HSE12 run on Zr₂PdAl₂ (No. 127), (1 0 0) surface plane, 16.2 Å film finished: density of states within about 0.2 eV of the Fermi level = 0.179 states/eV per atom